Formula & Case & Method & Remark & XPS chemical shift of Hf 4f7/2 from the substrate component [eV] & Hf 4f7/2 CLS in the initial-state approximation, relative to the substrate peak [eV] & Final-state term of ΔE$_B$(Hf 4f7/2) relative to the substrate peak [eV] \\
\hline
OH-terminated amorphous HfO$_2$ (6.7 OH nm⁻²) & surface Hf atom (bonded to 6 O, and to N of the adsorbate; 3.2 Å below the adsorbate-free surface's top heavy atom) beside intact adsorbed BuNH2, coverage 0.84 per nm² & r2SCAN ΔSCF on r2SCAN+rVV10 geometries & its lab check passed, but had no case like this; one small patch, and a learned potential made the glass; less sure for a transition metal in a compound & 0.21 & 0.13 & 0.08 \\